reaction Ru(tmm)(CO)3* → Ru(CO)3* + tmm* on Ru(10-15) precovered with 8.9 CO per nm², 1.69 nm² cell, tmm: trimethylenemethane by rev-vdW-DF2 (remark: this method missed its lab check on clean surfaces' barriers; the saddle has no imaginary mode on a rigid slab) -> TS energy vs. gas-phase reactant -1.99 eV
the reaction SiCl4* → SiCl3* + Cl* on Si-terminated C54-TiSi2(111) precovered with 13.2 F per nm², 1.36 nm² cell by RPBE//rev-vdW-DF2 (remark: the layer has a lower arrangement that the search missed; the barrier may be too high, as the path starts above the reactants' lowest state; the surface itself rearranges; counts from the reactant's rearranged layer; the top may be too high, as its layer is in a higher form than the reactant's; the search may have missed a lower arrangement of the layer; may include a further rebuilding of the surface; the layer is metastable) -> TS energy vs. gas-phase reactant 3.92 eV, change in transition-state energy from the clean surface, with both energies relative to the gas 2.79 eV
WOCl<sub>4</sub>(ads) → WOCl<sub>3</sub>(ads) + Cl(ads) on WSi<sub>2</sub>(112) (tetragonal, Si termination, O precoverage 12.1 nm⁻²), 1.24 nm² surface supercell by optB88-vdW//rev-vdW-DF2 (remark: the same calculation in rev-vdW-DF2 missed its lab check on clean surfaces' barriers; the barrier may be far too high, as the path may not begin at the reactant's lowest pose; the surface itself rearranges; the layer rearranges into a higher form than its reference, and a lower one may exist; may include a further rebuilding of the surface; a lower path, on which other bonds change too, may exist) -> TS energy vs. gas-phase reactant 0.10 eV
reaction MoH2Cp2* → MoH2(Cp)* + (Cp)* on Mo(110) by rev-vdW-DF2 (remark: this method missed its lab check; it probably has a faster way to split) -> TS energy vs. gas-phase reactant -4.31 eV
reaction Cu(P(CH3)3)(Cp)* → Cu(Cp)* + P(CH3)3* on Al-terminated θ-CuAl2(001) precovered with 15.9 Al per nm², 1.83 nm² surface supercell by r²SCAN+rVV10//rev-vdW-DF2 (remark: the same calculation in rev-vdW-DF2 missed its lab check on clean surfaces' barriers) -> TS energy vs. gas-phase reactant -1.54 eV, change in transition-state energy from the clean surface, with both energies relative to the gas -0.15 eV
SiH<sub>3</sub>Cl(ads) → SiH<sub>2</sub>Cl(ads) + H(ads) on MoSi<sub>2</sub>(112) (tetragonal, Si termination, Cl precoverage 8.1 nm⁻²), 1.24 nm² surface supercell by rev-vdW-DF2 (remark: this method missed its lab check on clean surfaces' barriers; the layer has a lower arrangement that the search missed; the surface itself rearranges; the layer rearranges into a higher form than its reference, and a lower one may exist; may include a further rebuilding of the surface) -> TS energy vs. gas-phase reactant 1.42 eV, change in transition-state energy from the clean surface, with both energies relative to the gas 1.43 eV
Co(CH<sub>2</sub>CHCH<sub>2</sub>)(CO)<sub>3</sub>* → Co(CH<sub>2</sub>CHCH<sub>2</sub>)(CO)<sub>2</sub>* + CO* on Si-terminated CoSi<sub>2</sub>(111) with 2.7 N(CH<sub>3</sub>)<sub>2</sub> nm⁻² preadsorbed, 1.49 nm² surface supercell by optB88-vdW//rev-vdW-DF2 (remark: the same calculation in rev-vdW-DF2 missed its lab check on clean surfaces' barriers; the path may rise further; any barrier to entering the layer is left out; only an estimate, as no saddle converged) -> TS energy vs. gas-phase reactant -0.55 eV
reaction Ni(CH2CHCH2)(Cp)* → Ni(CH2CHCH)(Cp)* + H* on Ni/Si-terminated NiSi(111) precovered with 4.3 I per nm², 1.16 nm² surface supercell by rev-vdW-DF2 (remark: this method missed its lab check on clean surfaces' barriers; the layer rearranges into a higher form than its reference, and a lower one may exist; any barrier to entering the layer is left out) -> TS energy vs. gas-phase reactant 0.20 eV